First-principles data

Crystal; Space group; Case; Functional; Remark; Substitutional energy [eV]
Nb5Se4 (niobium selenide); I4/m; Ca at the Nb position (12-fold site), 1 of 15 replaced; LDA; doubtful: it includes the strain energy of another functional's geometry; 1.33
BiKP2Se6; P2_1; Ge at the Bi position, 1 of 4 replaced; SevenNet-l3i5 (machine-learned potential); -; 0.58
Ag-In-Sn compound Ag5InSn; C2/c; Hg at the In position, 1 of 4 replaced; PBEsol; -; 0.16
Ta6W5Al; C2/m; Re substituting for W (site 3 of 3), 1 in 10; LDA; doubtful: it includes the strain energy of another functional's geometry; -0.68
Ti-Ru-Cu compound Ti3Ru2Cu; P4/mmm; Mn at the Cu position, 1 of 4 replaced; r2SCAN; -; -0.22
orthorhombic germanium monoselenide; -; Cd at the Ge position, 1 of 16 replaced; r2SCAN+rVV10; -; -0.32
B2 MnPd; Pm-3m; Pb substituting for Mn, 1 in 16; r2SCAN; -; 0.81
TlCr5Se8 (thallium chromium selenide); P-1; Ni at the Cr position (site 1 of 3), 1 of 10 replaced; PBEsol; -; 0.77
Mg-Au-Zn compound Mg2Au9Zn; P4/mmm; Hg at the Au position (site 1 of 4), 1 of 18 replaced; r2SCAN; -; 0.52
YScSe2 (yttrium scandium selenide); R-3m; Te at the Se position, 1 of 14 replaced; HSE06; -; 1.05
Zr3InN2 (zirconium indium nitride); P6_3/mmc; B at the N position, 1 of 12 replaced; LDA; doubtful: it includes the strain energy of another functional's geometry; 3.19
LaMn7O12; Im-3; Co substituting for Mn (4-fold site), 1 in 14; vdW-DF-C09; doubtful: it includes the strain energy of another functional's geometry; 1.74
η-carbide-type Cu2OTi4; -; Li at the Cu position, 1 of 8 replaced; r2SCAN; -; 1.21
Li2Ba2SbBi; P-6m2; Se substituting for Bi, 1 in 4; r2SCAN; -; -0.89
Cu2Se3Si; Imm2; Cl at the Se position (next to 3 Cu and 1 Si), 1 of 15 replaced; HSE06; -; 0.38
ScCu2O4; C2/c; Lu substituting for Sc, 1 in 4; r2SCAN+D3(BJ)-ATM; doubtful: it includes the strain energy of another functional's geometry; -0.53
Hf-Ir-Cu-Al compound Hf3Ir2CuAl3; P31m; In at the Ir position, 1 of 6 replaced; HSE06; doubtful: it includes the strain energy of another functional's geometry; 3.16
Nb2Fe3Co; R-3m; Pd substituting for Co, 1 in 4; r2SCAN; -; 0.45
As4GaIn7Sb4; Pm; Si at the As position (site 1 of 4), 1 of 8 replaced; PET-OMat-S+D3(BJ) (machine-learned potential); -; 0.95
S2Sc2Se; Immm; P at the Se position, 1 of 7 replaced; r2SCAN; -; 2.32
Y5Sb3 (yttrium antimonide); P6_3/mcm; La at the Y position (15-fold site), 1 of 20 replaced; HSE06; -; -0.02
β-indium monoselenide; -; Ta at the Se position, 1 of 16 replaced; HSE06; doubtful: it includes the strain energy of another functional's geometry; 5.79
Pd-Ni-Cu compound Pd6NiCu; P4/mmm; Ir at the Ni position, 1 of 4 replaced; r2SCAN; -; 0.36
magnesium orthosilicate; P-3m1; Rh at the Mg position (site 1 of 2), 1 of 12 replaced; r2SCAN; -; 6.51